Mg8InBi6 (R-3, no. 148) by r2SCAN+rVV10 → Im ε_inter at ħω = 0.5 eV 8.1, Im ε_inter at ħω = 0.75 eV 4.1, Im ε_inter at ħω = 1 eV 5.2, Im ε_inter at ħω = 1.25 eV 11, Im ε_inter at ħω = 1.5 eV 11, Im ε_inter at ħω = 2 eV 14
ScAg7Zn5 (Imm2, no. 44) by r2SCAN → Im ε_inter at ħω = 0.5 eV 125, Im ε_inter at ħω = 0.75 eV 82, Im ε_inter at ħω = 1 eV 48, Im ε_inter at ħω = 1.25 eV 29, Im ε_inter at ħω = 1.5 eV 23, Im ε_inter at ħω = 2 eV 12
Ca2Zn5Ge (Cmcm, no. 63) by r2SCAN → Im ε_inter at ħω = 3 eV 11, Im ε_inter at ħω = 5 eV 5.4
MgV2Ir3 (P4/mmm, no. 123) by r2SCAN → Im ε_inter at ħω = 3 eV 24, Im ε_inter at ħω = 5 eV 10
Mg6IrPt5 (Cmmm, no. 65) by r2SCAN → Im ε_inter at ħω = 0.5 eV 48, Im ε_inter at ħω = 0.75 eV 24, Im ε_inter at ħω = 1 eV 26, Im ε_inter at ħω = 1.25 eV 28, Im ε_inter at ħω = 1.5 eV 24, Im ε_inter at ħω = 2 eV 16
ScMnRh2 (P4/mmm, no. 123) by r2SCAN → Im ε_inter at ħω = 0.5 eV 28, Im ε_inter at ħω = 0.75 eV 38, Im ε_inter at ħω = 1 eV 38, Im ε_inter at ħω = 1.25 eV 27, Im ε_inter at ħω = 1.5 eV 22, Im ε_inter at ħω = 2 eV 16
Ti4Co3Cu (Pmmm, no. 47) by r2SCAN → Im ε_inter at ħω = 0.5 eV 49, Im ε_inter at ħω = 0.75 eV 38, Im ε_inter at ħω = 1 eV 19, Im ε_inter at ħω = 1.25 eV 15, Im ε_inter at ħω = 1.5 eV 15, Im ε_inter at ħω = 2 eV 16
La2MgNi4As3 (P-4m2, no. 115) by r2SCAN → Im ε_inter at ħω = 0.5 eV 59, Im ε_inter at ħω = 0.75 eV 27, Im ε_inter at ħω = 1 eV 20, Im ε_inter at ħω = 1.25 eV 18, Im ε_inter at ħω = 1.5 eV 13, Im ε_inter at ħω = 2 eV 15
CoNi5 (P4/mmm, no. 123) by r2SCAN → Im ε_inter at ħω = 0.5 eV 64, Im ε_inter at ħω = 0.75 eV 34, Im ε_inter at ħω = 1 eV 26, Im ε_inter at ħω = 1.25 eV 30, Im ε_inter at ħω = 1.5 eV 27, Im ε_inter at ħω = 2 eV 23
Dy7Ir2Te2 (Imm2) by r2SCAN → Im ε_inter at ħω = 0.5 eV 50, Im ε_inter at ħω = 0.75 eV 35, Im ε_inter at ħω = 1 eV 31, Im ε_inter at ħω = 1.25 eV 27, Im ε_inter at ħω = 1.5 eV 19, Im ε_inter at ħω = 2 eV 12
LaTe2S (Cmcm) by r2SCAN+rVV10 → Im ε_inter at ħω = 3 eV 2.7, Im ε_inter at ħω = 5 eV 8.6
Ir3Ge2 (Cmcm, no. 63) by r2SCAN → Im ε_inter at ħω = 0.5 eV 12, Im ε_inter at ħω = 0.75 eV 16, Im ε_inter at ħω = 1 eV 27, Im ε_inter at ħω = 1.25 eV 24, Im ε_inter at ħω = 1.5 eV 21, Im ε_inter at ħω = 2 eV 20
La2GaTe (P4/mmm) by r2SCAN+rVV10 → Im ε_inter at ħω = 0.5 eV 41, Im ε_inter at ħω = 0.75 eV 29, Im ε_inter at ħω = 1 eV 21, Im ε_inter at ħω = 1.25 eV 11, Im ε_inter at ħω = 1.5 eV 10, Im ε_inter at ħω = 2 eV 9.8
Sc3FeCo2 (P4/mmm, no. 123) by r2SCAN → Im ε_inter at ħω = 3 eV 15, Im ε_inter at ħω = 5 eV 9.4
ThPt3Si (I4mm, no. 107) by r2SCAN → Im ε_inter at ħω = 3 eV 16, Im ε_inter at ħω = 5 eV 9.3
Pt9AgIn2 (P4/mmm, no. 123) by r2SCAN → Im ε_inter at ħω = 0.5 eV 88, Im ε_inter at ħω = 0.75 eV 57, Im ε_inter at ħω = 1 eV 46, Im ε_inter at ħω = 1.25 eV 33, Im ε_inter at ħω = 1.5 eV 31, Im ε_inter at ħω = 2 eV 26
La3MgZn4 (R-3m) by r2SCAN → Im ε_inter at ħω = 3 eV 8.2, Im ε_inter at ħω = 5 eV 6.6
PdPtZn (Cm, no. 8) by r2SCAN → Im ε_inter at ħω = 3 eV 10, Im ε_inter at ħω = 5 eV 5.6
Y2PdZn16 (R3m, no. 160) by r2SCAN → Im ε_inter at ħω = 0.5 eV 141, Im ε_inter at ħω = 0.75 eV 64, Im ε_inter at ħω = 1 eV 41, Im ε_inter at ħω = 1.25 eV 29, Im ε_inter at ħω = 1.5 eV 25, Im ε_inter at ħω = 2 eV 18
CsMo3S3 (P6_3/m, no. 176) by r2SCAN → Im ε_inter at ħω = 0.5 eV 0.00, Im ε_inter at ħω = 0.75 eV 0.00, Im ε_inter at ħω = 1 eV 0.00, Im ε_inter at ħω = 1.25 eV 0.02, Im ε_inter at ħω = 1.5 eV 0.75, Im ε_inter at ħω = 2 eV 2.9
FeNi3 (P-6m2, no. 187) by r2SCAN → Im ε_inter at ħω = 3 eV 13, Im ε_inter at ħω = 5 eV 5.3
La8Ag2Al (C2/m, no. 12) by r2SCAN → Im ε_inter at ħω = 3 eV 8.9, Im ε_inter at ħω = 5 eV 4.3
Ag5Al2 (C2/c, no. 15) by r2SCAN → Im ε_inter at ħω = 3 eV 11, Im ε_inter at ħω = 5 eV 3.6
Hf2Pd3Au3 (R32, no. 155) by r2SCAN → Im ε_inter at ħω = 3 eV 15, Im ε_inter at ħω = 5 eV 12
Ca4MgNb3N8 (R-3m, no. 166) by r2SCAN → Im ε_inter at ħω = 0.5 eV 4.3, Im ε_inter at ħω = 0.75 eV 0.98, Im ε_inter at ħω = 1 eV 0.76, Im ε_inter at ħω = 1.25 eV 1.2, Im ε_inter at ħω = 1.5 eV 0.74, Im ε_inter at ħω = 2 eV 2.8
Hf6InSn (P4/mmm) by r2SCAN → Im ε_inter at ħω = 3 eV 14, Im ε_inter at ħω = 5 eV 8.6
Hf2MoB2 (P4/mbm, no. 127) by r2SCAN → Im ε_inter at ħω = 3 eV 18, Im ε_inter at ħω = 5 eV 12
Ti2Nb3Si4 (P2_1/c, no. 14) by r2SCAN → Im ε_inter at ħω = 0.5 eV 70, Im ε_inter at ħω = 0.75 eV 52, Im ε_inter at ħω = 1 eV 38, Im ε_inter at ħω = 1.25 eV 30, Im ε_inter at ħω = 1.5 eV 25, Im ε_inter at ħω = 2 eV 19
MgHf2Zr (P4mm, no. 99) by r2SCAN → Im ε_inter at ħω = 0.5 eV 48, Im ε_inter at ħω = 0.75 eV 40, Im ε_inter at ħω = 1 eV 41, Im ε_inter at ħω = 1.25 eV 36, Im ε_inter at ħω = 1.5 eV 34, Im ε_inter at ħω = 2 eV 22
ScTaRu (Cmcm) by r2SCAN → Im ε_inter at ħω = 0.5 eV 34, Im ε_inter at ħω = 0.75 eV 31, Im ε_inter at ħω = 1 eV 24, Im ε_inter at ħω = 1.25 eV 25, Im ε_inter at ħω = 1.5 eV 26, Im ε_inter at ħω = 2 eV 32
TiCoRuZn (P4mm, no. 99) by r2SCAN → Im ε_inter at ħω = 0.5 eV 82, Im ε_inter at ħω = 0.75 eV 35, Im ε_inter at ħω = 1 eV 31, Im ε_inter at ħω = 1.25 eV 28, Im ε_inter at ħω = 1.5 eV 26, Im ε_inter at ħω = 2 eV 22
Y2MgIr3Si4 (P-4m2, no. 115) by r2SCAN → Im ε_inter at ħω = 0.5 eV 72, Im ε_inter at ħω = 0.75 eV 48, Im ε_inter at ħω = 1 eV 38, Im ε_inter at ħω = 1.25 eV 25, Im ε_inter at ħω = 1.5 eV 21, Im ε_inter at ħω = 2 eV 13